First-principles data

According to LDA, Ba3SrPb2O8 (Amm2) (remark: doubtful: it includes the strain energy of another functional's geometry) has a formation energy of -2.45 eV/atom.